Simulation summary

r²SCAN predicts that ScMg2Ir2 (space group Cmmm) has a Mg–Ir nearest-neighbor distance of 2.67 angstrom and a Sc–Ir nearest-neighbor distance of 2.76 angstrom.
r²SCAN predicts that V2Ba2TeO10 (space group No. 61) has a V–O nearest-neighbor distance of 1.65 angstrom, a Te–O nearest-neighbor distance of 1.89 angstrom and a Ba–O nearest-neighbor distance of 2.71 angstrom.
r²SCAN gives Y3Rh2Pt (space group P4/mmm) an Y–Rh nearest-neighbor distance of 2.96 angstrom and an Y–Pt nearest-neighbor distance of 3.00 angstrom.
r2SCAN+rVV10 predicts that Ag2SHCl (space group No. 99) has a H–S nearest-neighbor distance of 1.34 angstrom, an Ag–S nearest-neighbor distance of 2.49 angstrom and an Ag–Cl nearest-neighbor distance of 2.88 angstrom.
r2SCAN+U predicts that CaNiTiP3O12 (space group No. 161) has a P–O nearest-neighbor distance of 1.51 angstrom, a Ti–O nearest-neighbor distance of 1.88 angstrom, a Ni–O nearest-neighbor distance of 1.93 angstrom and a Ca–O nearest-neighbor distance of 2.34 angstrom.
r2SCAN+rVV10 gives C14H14AgClN4O6 (space group No. 15) a N–H nearest-neighbor distance of 1.02 angstrom, a C–H nearest-neighbor distance of 1.08 angstrom, a C–O nearest-neighbor distance of 1.24 angstrom, a C–N nearest-neighbor distance of 1.34 angstrom, a shortest C–C distance of 1.39 angstrom and an O–Cl nearest-neighbor distance of 1.45 angstrom.
r²SCAN predicts that Ca10Ge6F (space group I-42m) has a Ca–F nearest-neighbor distance of 2.34 angstrom, a shortest Ge–Ge distance of 2.56 angstrom and a Ca–Ge nearest-neighbor distance of 3.04 angstrom.
r2SCAN+rVV10 gives delta-rubidium lead iodide a Pb–I nearest-neighbor distance of 3.08 angstrom and a Rb–I nearest-neighbor distance of 3.78 angstrom.